Relaxed structures from a DFT study of the reaction Si3H8* → SiH3SiHSiH3* + H* on Co/Si-terminated CoSi(100) precovered with 3.4 CH2CHCH2 per nm²

They can include metastable forms and reference structures, such as a clean host or a free molecule. Learned potentials proposed many of the starting structures, and made any amorphous part.

A slab (C12Co48H20Si48), relaxed in rev-vdW-DF2 with the first 48 atoms held:
128
Lattice="12.4992 0 0 -3.1248 9.3744 0 0 0 25" pbc="T T F"
Co 0 2.219 6
Co 6.25 2.219 6
Co 3.125 5.344 6
Co 9.374 5.344 6
Co 0 8.469 6
Co 6.25 8.469 6
Si 0.983 0 6.055
Si 7.232 0 6.055
Si 4.107 3.125 6.055
Si 10.357 3.125 6.055
Si 0.983 6.25 6.055
Si 7.232 6.25 6.055
Si 4.687 0.58 6.874
Si 10.937 0.58 6.874
Co 2.468 1.562 6.929
Co 8.718 1.562 6.929
Si 1.562 3.704 6.874
Si 7.812 3.704 6.874
Co -0.657 4.687 6.929
Co 5.593 4.687 6.929
Si -1.562 6.829 6.874
Si 4.687 6.829 6.874
Co 2.468 7.812 6.929
Co 8.718 7.812 6.929
Co 4.687 2.468 8.21
Co 10.937 2.468 8.21
Co 1.562 5.593 8.21
Co 7.812 5.593 8.21
Co -1.562 8.718 8.21
Co 4.687 8.718 8.21
Si 0.58 1.562 8.264
Si 6.829 1.562 8.264
Si 3.704 4.687 8.264
Si 9.954 4.687 8.264
Si 0.58 7.812 8.264
Si 6.829 7.812 8.264
Co 5.344 0 9.139
Co 11.594 0 9.139
Si 3.125 0.983 9.084
Si 9.374 0.983 9.084
Co 2.219 3.125 9.139
Co 8.469 3.125 9.139
Si 0 4.107 9.084
Si 6.25 4.107 9.084
Co -0.906 6.25 9.139
Co 5.344 6.25 9.139
Si 3.125 7.232 9.084
Si 9.374 7.232 9.084
Co 0.004 2.217 10.416
Co 6.272 2.229 10.423
Co 3.146 5.355 10.405
Co 9.398 5.363 10.418
Co 0.014 8.464 10.411
Co 6.269 8.493 10.427
Si 4.109 3.129 10.487
Si 10.354 3.115 10.501
Si 0.983 6.237 10.494
Si 7.238 6.275 10.478
Si -2.152 9.364 10.494
Si 4.112 9.371 10.505
Si 4.695 0.574 11.28
Si 10.956 0.558 11.336
Co 2.483 1.516 11.29
Si 1.562 3.672 11.293
Si 7.846 3.698 11.302
Co -0.633 4.629 11.333
Co 5.587 4.696 11.313
Si -1.54 6.806 11.293
Si 4.699 6.803 11.348
Co 2.473 7.772 11.323
Co 8.719 1.541 11.41
Co 8.724 7.791 11.389
Co 7.86 5.61 12.546
Co 4.749 2.501 12.592
Co 10.943 2.455 12.592
Co 1.618 5.557 12.568
Co -1.521 8.711 12.577
Co 4.706 8.668 12.587
Si 6.872 1.532 12.845
Si 3.733 4.704 12.842
Si 9.983 4.656 12.843
Si 0.614 7.799 12.841
Si 0.581 1.583 12.85
Si 6.836 7.784 12.881
Co 2.277 3.037 13.343
Co -0.837 6.166 13.324
Co 2.202 9.362 13.348
Si 3.22 0.922 13.429
Si 6.353 4.048 13.388
Co 8.44 3.097 13.511
Co 8.542 9.304 13.484
Si 9.5 0.859 13.639
Co 5.42 6.08 13.589
Si 9.539 7.095 13.577
Si 3.145 7.209 13.594
Si 0.137 4.031 13.658
C 12.218 0.424 15.433
C 8.113 2.268 15.432
H 0.804 0.499 15.549
C 8.852 0.963 15.465
C 8.781 3.499 15.51
C 4.39 5.941 15.489
C 3.202 6.859 15.491
C 9.242 7.265 15.478
C 8.478 8.542 15.474
C 0.142 4.023 15.612
C 5.702 6.417 15.608
H 8.184 0.119 15.683
H 7.04 2.241 15.652
H 9.855 3.523 15.704
H 4.193 4.878 15.654
H 11.657 1.3 15.755
H 1.219 3.846 15.823
H 8.24 4.39 15.829
H 0.089 6.226 15.829
H 5.839 7.476 15.832
H 7.431 8.49 15.768
H 2.286 6.381 15.857
H 8.703 6.42 15.92
H -0.401 3.162 16.027
H 6.494 5.758 15.966
H -2.275 7.364 15.959
H 3.387 7.782 16.062
H 9.666 0.978 16.208
C -0.301 5.291 16.259
C -1.105 5.36 17.328
H 11.001 4.457 17.802
H -1.393 6.313 17.773
